{"formula": "Cu3Au-type MnNi3", "case": "uniaxial strain ∥ [001]: -2%", "experiment": "unstrained MnNi3 (Cu3Au type, ordered, Pm-3m): ordered moment = 3.18 μB (for Mn, 298 K, neutron diffraction)", "xc": "r²SCAN+rVV10", "electronic density of states near the Fermi level (within about 0.2 eV) [states/eV per atom]": 0.486, "average vF [10⁵ m/s]": 4.642, "spin polarization near the Fermi level [%]": -25.40, "maximum local spin moment [μ_B]": 3.591, "strain-induced change in total energy [meV/atom]": 2.407, "uniaxial stress (+ tensile, − compressive) [GPa]": -3.189}
{"formula": "monoclinic ordered Zr0.5Ti0.5Te2", "sg": "P2/m", "case": "uniaxial strain ∥ [001]: -3%", "xc": "BEEF-vdW", "remark": "doubtful", "electronic density of states near the Fermi level (within about 0.2 eV) [states/eV per atom]": 0.380}
{"formula": "rhombohedral Ca2CdWO6", "sg": "R3", "xc": "PET-OMat-S (machine-learned potential)", "remark": "without LO-TO splitting", "highest-frequency Γ mode without LO–TO splitting [1/cm]": 757}
{"formula": "trigonal TaVN", "sg": "P-3m1", "xc": "rVV10", "enthalpy of formation [eV atom⁻¹]": -0.81}
{"formula": "monoclinic Li2ZnIn2Se4S", "sg": "Cm", "xc": "r²SCAN+D3(BJ)", "direction-averaged optical dielectric constant": 5.529, "static refractive index n(0) averaged over directions": 2.351}
{"formula": "wurtzite MgSe", "sg": "P6_3mc", "xc": "WC", "average volume per atom [Å³ per atom]": 26.2}
{"formula": "Li3RhO4", "sg": "Cmmm", "case": "-1% biaxial strain in the (010) plane", "xc": "hybrid DFT (HSE06)", "Γ-point frequency of the computational cell's topmost phonon branch [1/cm]": 716.1, "maximum local spin moment [μ_B]": 0.984, "strain-induced change in total energy [meV/atom]": 0.956, "average in-plane stress (tensile positive) [GPa]": -1.779}
{"formula": "monoclinic ordered Mg0.25Cd0.75S0.75Se0.25", "sg": "Cm", "xc": "DFT (r2SCAN)", "average distance between Cd and its 4 nearest neighbours [Å]": 2.568}